## CdPb4S4Se in R3m
OFR2 results
remark: doubtful: it includes the strain energy of another functional's geometry
heat of formation: -0.6 eV/atom

## PtPd3Ge2Si2 in P4mm
PET-OMat-S (machine-learned potential) results
remark: without LO-TO splitting
highest-frequency Γ mode without LO–TO splitting: 372 cm^-1

## Ru2V2CN3 in Cmmm
PET-OMat-S (machine-learned potential) results
volume per atom: 9 Å^3/atom

## GeBi2Te4 in R-3m
r2SCAN+rVV10 results
harmonic mean of the directional hole effective masses: 0.162 m0

## GdTaO4 in I41/a
r2SCAN meta-GGA results
CBM effective mass: 3.78 m0

## AlAu2BSe4 in I-4
r2SCAN0 results
calculated band gap Eg: 2.3 eV

## RuNbTa2Zr2 in C2/m
BLYP results
remark: doubtful: it includes the strain energy of another functional's geometry
heat of formation: -0.2 eV/atom

## MgCeNi2P2 in P-3m1
SevenNet-l3i5 (machine-learned potential) results
remark: without LO-TO splitting
highest-frequency Γ mode without LO–TO splitting: 305 cm^-1

## C3H9ClSi in P21/m, under 2 GPa pressure
DD-r2SCANH results
calculated band gap Eg: 9.7 eV

## Ni3Co3WTa in Amm2
rMS-RPBEl results
electronic density of states near the Fermi level (within about 0.2 eV): 0.532 states/eV per atom

## Sn3Li2GeTe6 in C2/m
GGA-PBEsol results
heat of formation: -0.4 eV/atom

## FeBe4Ge in F-43m
r2SCAN meta-GGA results
crystallographic density Dx: 5.226 g/cm^3
average nearest-neighbor distance: 2.207 Å
unit-cell edge length a: 5.936 Å
mean Ge-site bond distance (CN = 16): 2.490 Å

## TiSSe in I212121, -1% uniaxial strain parallel to [010]
GFN1-xTB (tight binding) results
remark: doubtful: it relaxed to a cell whose proportions differ from the given one's by over 8%
volume per atom: 23 Å^3/atom

## SnAlAgSe4 in I-4
SCAN+rVV10 results
remark: doubtful
harmonic mean of the directional hole effective masses: 0.380 m0

## CAl4Cl6O in R3m
optB86b-vdW results
remark: doubtful
harmonic mean of the directional hole effective masses: 1.496 m0

## Sn2CaBaO6 in Amm2
GGA-PBEsol results
volume per atom: 14 Å^3/atom

## GaCdPSe in R3m
HSE06 hybrid DFT results
calculated band gap Eg: 1.5 eV

## TaAgLi2Se2S2 in Fmm2
r2SCAN meta-GGA results
volume per atom: 24 Å^3/atom

## Cu4Co4Ru in I4/mmm
PBEsol+DMFT results
maximum dynamically screened moment of a d shell in the paramagnetic state: 1.017 Bohr magnetons
max. d-shell μ_inst: 1.666 Bohr magnetons
ratio of the quasiparticle effective mass to the band mass: 2.374

## Co3Ni in P4/mmm
r2SCAN meta-GGA results
electronic density of states near the Fermi level (within about 0.2 eV): 0.892 states/eV per atom
DOS spin polarization near EF: -68.15 %
largest local magnetic moment (spin contribution): 1.991 Bohr magnetons

## K2ZrTiO6 in Cm
r2SCAN meta-GGA results
remark: doubtful
harmonic mean of the directional hole effective masses: 4.693 m0

## GaMn2Re in Fm-3m
GGA-PBEsol results
remark: doubtful: the average over energy may be far from the value at the Fermi level itself, and can even change the other way
electronic density of states near the Fermi level (within about 0.2 eV): 0.665 states/eV per atom

## MnMg2PN4 in Fmm2
HSE06 hybrid DFT results
net magnetic moment μ: 0.0 μB per atom

## BiInPdNi3 in P-6m2
PET-OMat-S (machine-learned potential) results
lowest q = 0 optical phonon frequency ν_opt (minus sign if imaginary): -45.53 cm^-1

## Sr2Cu2Al in R-3m
r2SCAN+SOC results
electronic density of states near the Fermi level (within about 0.2 eV): 0.651 states/eV per atom

## Mn3CoNi12 in P4/mmm
vdW-DF2 results
electronic density of states near the Fermi level (within about 0.4 eV): 1.178 states/eV per atom
DOS spin polarization near EF: -14.50 %
largest local magnetic moment (spin contribution): 3.163 Bohr magnetons

## Ba2LuBiO6 in Fm-3m
r2SCAN meta-GGA results
volume per atom: 16 Å^3/atom

## SnHgAg2S3Se in P1
GGA-PBEsol results
crystallographic density Dx: 5.952 g/cm^3
average nearest-neighbor distance: 2.482 Å

## Zn2OCl2 in Fddd, +1.5% uniaxial strain parallel to [001]
HSE06 hybrid DFT results
calculated minimum direct energy gap: 3.924 eV
harmonic mean of the directional hole effective masses: 1.301 m0
E(ε) − E(0): 0.959 meV atom⁻¹
uniaxial stress (tension positive): 1.283 GPa

## Zn3Hg3SSe5 in P3m1
PET-MAD-S 1.6 (machine-learned potential) results
volume per atom: 26 Å^3/atom

## ZrSPo in Pnma, under uniaxial strain of +3% in the [100] direction, other dimensions fixed
rVV10 results
E(ε) − E(0): 5.892 meV atom⁻¹
uniaxial stress (tension positive): 2.143 GPa

## Bi2CdSr2 in Cmc21
DFT-LDA results
remark: doubtful: it includes the strain energy of another functional's geometry
heat of formation: -0.8 eV/atom